formula	space group	case	functional	remark	total magnetic moment per cell [Bohr magnetons]	largest atomic spin magnetic moment [Bohr magnetons]
hexagonal-diamond Ge	P63/mmc	nickel on a lattice site, 1 in every 48 substituted	HSE06	doubtful	0.250	0.560
RbBeCl3	C2/m	neutral chlorine vacancy defect (4-fold site), supercell of 30 atoms	r2SCAN	-	1	0.191
ZnTe	P6422	substitutional tungsten on the zinc site, 1 in every 12 substituted	r2SCAN	-	4	2.713
tetragonal PbTiO3	P4mm	substitutional vanadium on the titanium site, x_V = 25%	OFR2	doubtful: it relaxed to a cell whose proportions differ from the given one's by over 8%	1	0.900
Mn2Cr3GaS8	R-3m	Cu substituting for Mn, 1 in 4	r²SCAN+rVV10	doubtful: the moment doesn't fit the electron count, so bands are partly filled on this k-mesh	3.22	4.176
SrCaGe	F-43m	substitutional sodium on the calcium site, 1 in every 8 substituted	PBEsol	doubtful: the moment doesn't fit the electron count, so bands are partly filled on this k-mesh	0.797	0.026
Y2NCl3	Pbcn	neutral Cl vacancy (8-fold site), 24-atom cell	r²SCAN+rVV10	doubtful	0.111	0.005
Cs2As3	Fmmm	substitutional tin on the arsenic site (site 2 of 2), 1 in every 18 substituted	LDA	doubtful: the moment doesn't fit the electron count, so bands are partly filled on this k-mesh	0.559	0.198
La3SbO3	P-1	Si substituting for Sb, 1 in 4	r2SCAN	doubtful	0.333	0.117
In3GaSe3S	-	Cd substituting for Ga (next to 1 In, 1 S and 2 Se) in a sheet, 1 in 4	LDA	-	0.988	0.244
K2NaInBr4	P2/m	substitutional nickel on the indium site, 1 in every 4 substituted	PBEsol	-	1	0.863
KAgCl3	C2/c	substitutional strontium on the potassium site, 1 in every 6 substituted	r2SCAN	doubtful	0.100	0.134